DFT results

dissociation of adsorbed N₂H₄ into 2 adsorbed NH₂ on Mo(110) with 7.1 preadsorbed CO per nm², 1.12 nm² cell; harmonic transition-state theory on RPBE//rev-vdW-DF2; log10 of the forward rate constant in s⁻¹ (200 °C) 9.4; log10 of the forward rate constant in s⁻¹ (300 °C) 10.2; log10 of the forward rate constant in s⁻¹ (400 °C) 10.7; log10 of the backward rate constant in s⁻¹ (300 °C, per site at unit coverages) -10.6
C–H bond scission in adsorbed ethylcyclopentadienyl to give cyclo[C(CH₂CH₂)CHCHCHCH]* + H* on Ir(100); harmonic transition-state theory on rev-vdW-DF2 (remark: this method missed its lab check on barriers); log10 of the forward rate constant in s⁻¹ (200 °C) 8.6; log10 of the forward rate constant in s⁻¹ (300 °C) 9.1; log10 of the forward rate constant in s⁻¹ (400 °C) 9.6; log10 of the backward rate constant in s⁻¹ (300 °C, per site at unit coverages) 4.9
HCOOH* → HCOO* + H* on Ru(101̄5) precovered with 8.9 O/nm², 1.35 nm² cell; harmonic transition-state theory on rev-vdW-DF2 (remark: this method missed its lab check on clean surfaces' barriers; the layer rearranges into a higher form than its reference, and a lower one may exist; the search may have missed a lower arrangement of the layer); log10 of the forward rate constant in s⁻¹ (200 °C) 5.4; log10 of the forward rate constant in s⁻¹ (300 °C) 6.8; log10 of the forward rate constant in s⁻¹ (400 °C) 7.8; log10 of the backward rate constant in s⁻¹ (300 °C, per site at unit coverages) 4.9
the reaction Hf(NH2)I4* → Hf(NH2)I3* + I* on Hf/N-terminated HfN(100); harmonic transition-state theory on optB88-vdW//rev-vdW-DF2 (remark: the same calculation in rev-vdW-DF2 missed its lab check on barriers); log10 of the forward rate constant in s⁻¹ (200 °C) 10.0; log10 of the forward rate constant in s⁻¹ (300 °C) 10.5; log10 of the forward rate constant in s⁻¹ (400 °C) 10.8; log10 of the backward rate constant in s⁻¹ (300 °C, per site at unit coverages) 2.4
CH₃CO* → CH₃* + CO* on Rh(111) precovered with 11.9 O atoms/nm², 1.01 nm² cell; harmonic transition-state theory on rev-vdW-DF2 (remark: this method missed its lab check on clean surfaces' barriers); log10 of the forward rate constant in s⁻¹ (200 °C) -0.7; log10 of the forward rate constant in s⁻¹ (300 °C) 1.7; log10 of the forward rate constant in s⁻¹ (400 °C) 3.4; log10 of the backward rate constant in s⁻¹ (300 °C, per site at unit coverages) -2.2
reaction Pt(MeCp)(CH3)3* + O* → Pt(cyclo[C(CH2)CHCHCHCH])(CH3)3* + OH* on Pt(111); harmonic transition-state theory on rev-vdW-DF2 (remark: this method missed its lab check on barriers); log10 of the forward rate constant in s⁻¹ (200 °C, per site at unit coverages) 5.7; log10 of the forward rate constant in s⁻¹ (300 °C, per site at unit coverages) 6.9; log10 of the forward rate constant in s⁻¹ (400 °C, per site at unit coverages) 7.7
the reaction Si2H6* + I* → SiH3SiH2* + HI* on Si-terminated tetragonal MoSi2(112) precovered with 5.6 I per nm², 1.24 nm² cell; harmonic transition-state theory on r2SCAN+rVV10//rev-vdW-DF2 (remark: the same calculation in rev-vdW-DF2 missed its lab check on clean surfaces' barriers; the surface itself rearranges; the layer rearranges into a higher form than its reference, and a lower one may exist; the search may have missed a lower arrangement of the layer); log10 of the forward rate constant in s⁻¹ (200 °C, per site at unit coverages) -1.5; log10 of the forward rate constant in s⁻¹ (300 °C, per site at unit coverages) 0.9; log10 of the forward rate constant in s⁻¹ (400 °C, per site at unit coverages) 2.5; log10 of the backward rate constant in s⁻¹ (300 °C, per site at unit coverages) 3.8
reaction Al(C₂H₅)₃* → Al(C₂H₅)₂* + C₂H₅* on Al-terminated Al₃Ta(110) precovered with 7.2 CH₃ per nm², 1.4 nm² cell; harmonic transition-state theory on optB88-vdW//rev-vdW-DF2 (remark: the same calculation in rev-vdW-DF2 missed its lab check on clean surfaces' barriers; it may split as it lands; the layer has a lower arrangement that the search missed; only an estimate, as no saddle converged; may be too fast, as any rise to the separated fragments isn't counted); log10 of the forward rate constant in s⁻¹ (200 °C) -9.2; log10 of the forward rate constant in s⁻¹ (300 °C) -5.8; log10 of the forward rate constant in s⁻¹ (400 °C) -3.4
reaction SiH3N(CH3)2* → N(CH3)2* + SiH3* on Ru/Si-terminated CsCl-type RuSi(110) precovered with 2.1 tmm per nm², 0.97 nm² cell, tmm: trimethylenemethane; harmonic transition-state theory on rev-vdW-DF2 (remark: this method missed its lab check on clean surfaces' barriers; an adsorbed state may be short-lived; it may split as it lands; the layer rearranges into a higher form than its reference, and a lower one may exist; only an estimate, as no saddle converged; may be too fast, as any rise to the separated fragments isn't counted); log10 of the forward rate constant in s⁻¹ (200 °C) -5.4; log10 of the forward rate constant in s⁻¹ (300 °C) -2.3; log10 of the forward rate constant in s⁻¹ (400 °C) -0.2
CH₃CNCH₃* → CH₃CNCH₂* + H* on Al/Cu-terminated θ-CuAl₂(101); harmonic transition-state theory on r2SCAN+rVV10//rev-vdW-DF2 (remark: the same calculation in rev-vdW-DF2 missed its lab check on barriers); log10 of the forward rate constant in s⁻¹ (200 °C) 1.8; log10 of the forward rate constant in s⁻¹ (300 °C) 3.6; log10 of the forward rate constant in s⁻¹ (400 °C) 4.9; log10 of the backward rate constant in s⁻¹ (300 °C, per site at unit coverages) 5.5
surface step MoO₂Cl₂* + SiCl₃* → MoO₂Cl* + SiCl₄* on the silicon-terminated (110) face of Mo₅Si₃; harmonic transition-state theory on r2SCAN+rVV10//rev-vdW-DF2 (remark: the same calculation in rev-vdW-DF2 missed its lab check on barriers); log10 of the forward rate constant in s⁻¹ (200 °C, per site at unit coverages) 1.7; log10 of the forward rate constant in s⁻¹ (300 °C, per site at unit coverages) 3.7; log10 of the forward rate constant in s⁻¹ (400 °C, per site at unit coverages) 5.1; log10 of the backward rate constant in s⁻¹ (300 °C, per site at unit coverages) 9.6
the reaction Al(Me-amd)(C2H5)* → Al(Me-amd)* + C2H5* on Al-terminated NiAl(100), Me-amd: N,N'-dimethylacetamidinate; harmonic transition-state theory on rev-vdW-DF2 (remark: this method missed its lab check on barriers; the barrier may be too low, as DFT didn't follow the whole path); log10 of the forward rate constant in s⁻¹ (200 °C) 1.2; log10 of the forward rate constant in s⁻¹ (300 °C) 3.1; log10 of the forward rate constant in s⁻¹ (400 °C) 4.4; log10 of the backward rate constant in s⁻¹ (300 °C, per site at unit coverages) 3.0
CH₂CNCH(a) → CH₂CN(a) + CH(a), CoSi₂(110), Co/Si termination; harmonic transition-state theory on optB88-vdW//rev-vdW-DF2 (remark: the same calculation in rev-vdW-DF2 missed its lab check on barriers); log10 of the forward rate constant in s⁻¹ (200 °C) 2.5; log10 of the forward rate constant in s⁻¹ (300 °C) 4.4; log10 of the forward rate constant in s⁻¹ (400 °C) 5.8; log10 of the backward rate constant in s⁻¹ (300 °C, per site at unit coverages) 3.2
reaction Ni(tmeda)Cl2* + Al(CH3)3* → Ni(tmeda)Cl* + Al(CH3)3Cl* on Ni(111), tmeda: tetramethylethylenediamine; harmonic transition-state theory on optB88-vdW//rev-vdW-DF2 (remark: the same calculation in rev-vdW-DF2 missed its lab check on barriers; the path may rise further; only an estimate, as no saddle converged); log10 of the forward rate constant in s⁻¹ (200 °C, per site at unit coverages) 13.0; log10 of the forward rate constant in s⁻¹ (300 °C, per site at unit coverages) 13.1; log10 of the forward rate constant in s⁻¹ (400 °C, per site at unit coverages) 13.1
dissociation of adsorbed SiH₂I₂ into adsorbed SiH₂I and I on Co/Si-terminated CoSi(100) with 8.5 preadsorbed Cl atoms per nm², 1.17 nm² cell; harmonic transition-state theory on rev-vdW-DF2 (remark: this method missed its lab check on clean surfaces' barriers; the surface itself rearranges; it may split as it lands; the saddle has no imaginary mode on a rigid slab; the layer rearranges into a higher form than its reference, and a lower one may exist; the barrier may be too low, as DFT didn't follow the whole path); log10 of the forward rate constant in s⁻¹ (200 °C) -13.5; log10 of the forward rate constant in s⁻¹ (300 °C) -9.2; log10 of the forward rate constant in s⁻¹ (400 °C) -6.2
loss of one H atom from adsorbed CH₂OH to the surface, forming HCHO* and H*, on Al-terminated Ni₂Al₃(101̄1); harmonic transition-state theory on RPBE//rev-vdW-DF2; log10 of the forward rate constant in s⁻¹ (200 °C) 7.9; log10 of the forward rate constant in s⁻¹ (300 °C) 8.7; log10 of the forward rate constant in s⁻¹ (400 °C) 9.4; log10 of the backward rate constant in s⁻¹ (300 °C, per site at unit coverages) 0.8
*H₂O + *I → *HI + *OH on NiSi(010) (Ni/Si-terminated, cell axes b < a < c); harmonic transition-state theory on r2SCAN+rVV10//rev-vdW-DF2 (remark: the same calculation in rev-vdW-DF2 missed its lab check on barriers); log10 of the forward rate constant in s⁻¹ (200 °C, per site at unit coverages) 2.9; log10 of the forward rate constant in s⁻¹ (300 °C, per site at unit coverages) 4.6; log10 of the forward rate constant in s⁻¹ (400 °C, per site at unit coverages) 5.9; log10 of the backward rate constant in s⁻¹ (300 °C, per site at unit coverages) 8.5
Al(CH₃)₃* → Al(CH₃)₂* + CH₃* on F-precovered (9.8 nm⁻²) Al/Ir-terminated IrAl(110), 1.02 nm² cell; harmonic transition-state theory on optB88-vdW//rev-vdW-DF2 (remark: the same calculation in rev-vdW-DF2 missed its lab check on clean surfaces' barriers; the surface itself rearranges; the layer rearranges into a higher form than its reference, and a lower one may exist; an adsorbed state may be short-lived; it may split as it lands; the layer has a lower arrangement that the search missed; the search may have missed a lower arrangement of the layer; may include a further rebuilding of the surface; an earlier saddle may be higher); log10 of the forward rate constant in s⁻¹ (200 °C) 11.8; log10 of the forward rate constant in s⁻¹ (300 °C) 12.0; log10 of the forward rate constant in s⁻¹ (400 °C) 12.1
the reaction Si2H6* → SiH3SiH2* + H* on Si-terminated IrSi(011) (axes b < a < c) precovered with 8.9 Cl per nm², 1.57 nm² cell; harmonic transition-state theory on r2SCAN+rVV10//rev-vdW-DF2 (remark: the same calculation in rev-vdW-DF2 missed its lab check on clean surfaces' barriers); log10 of the forward rate constant in s⁻¹ (200 °C) 3.1; log10 of the forward rate constant in s⁻¹ (300 °C) 4.3; log10 of the forward rate constant in s⁻¹ (400 °C) 5.1; log10 of the backward rate constant in s⁻¹ (300 °C, per site at unit coverages) -11.2; log10 of the reaction probability per collision from the gas (300 °C, if the layer doesn't block it) -8.3
cyclo[C(CH₃)(SiI₂)CHCHCHCH]* → (MeCp)* + SiI₂* on the Si-terminated HfSi(210) surface (axes b < c < a); harmonic transition-state theory on r2SCAN+rVV10//rev-vdW-DF2 (remark: the same calculation in rev-vdW-DF2 missed its lab check on barriers); log10 of the forward rate constant in s⁻¹ (200 °C) 2.7; log10 of the forward rate constant in s⁻¹ (300 °C) 4.6; log10 of the forward rate constant in s⁻¹ (400 °C) 5.9; log10 of the backward rate constant in s⁻¹ (300 °C, per site at unit coverages) -0.9
the reaction SiH2Cl2* → SiHCl2* + H* on Si-terminated TaSi2(10-12) precovered with 7.9 Br per nm², 1.53 nm² cell; harmonic transition-state theory on optB88-vdW//rev-vdW-DF2 (remark: the same calculation in rev-vdW-DF2 missed its lab check on clean surfaces' barriers; the surface itself rearranges; an adsorbed state may be short-lived; it may split as it lands; the layer has a lower arrangement that the search missed; the layer rearranges into a higher form than its reference, and a lower one may exist; may include a further rebuilding of the surface; the barrier may be far too high, as the top wasn't joined to the reactant; no saddle, as the path falls straight to the products); log10 of the forward rate constant in s⁻¹ (200 °C) -8.1; log10 of the forward rate constant in s⁻¹ (300 °C) -4.9; log10 of the forward rate constant in s⁻¹ (400 °C) -2.6
NiCl₂* → NiCl* + Cl* on I-precovered, Si-terminated NiSi₂(111) (6.1 I/nm²), 1.15 nm² cell; harmonic transition-state theory on r2SCAN+rVV10//rev-vdW-DF2 (remark: the same calculation in rev-vdW-DF2 missed its lab check on clean surfaces' barriers; a bond is so stretched that an adsorbate may be little more than its pieces; further bonds break past the saddle); log10 of the forward rate constant in s⁻¹ (200 °C) 12.0; log10 of the forward rate constant in s⁻¹ (300 °C) 12.0; log10 of the forward rate constant in s⁻¹ (400 °C) 12.1
reaction AlCpI* → Al(Cp)* + I* on Al-terminated D023-ZrAl3(110); harmonic transition-state theory on optB88-vdW//rev-vdW-DF2 (remark: the same calculation in rev-vdW-DF2 missed its lab check on barriers); log10 of the forward rate constant in s⁻¹ (200 °C) 12.3; log10 of the forward rate constant in s⁻¹ (300 °C) 12.3; log10 of the forward rate constant in s⁻¹ (400 °C) 12.4; log10 of the backward rate constant in s⁻¹ (300 °C, per site at unit coverages) 11.2
NH₃* + Cl* → NH₂* + HCl* step on the (001) facet of the η2 phase of CuAl with Al/Cu termination, Miller indices referred to axes b < c < a; harmonic transition-state theory on RPBE//rev-vdW-DF2 (remark: a lower minimum lies just before the saddle); log10 of the forward rate constant in s⁻¹ (200 °C, per site at unit coverages) -5.7; log10 of the forward rate constant in s⁻¹ (300 °C, per site at unit coverages) -2.5; log10 of the forward rate constant in s⁻¹ (400 °C, per site at unit coverages) -0.3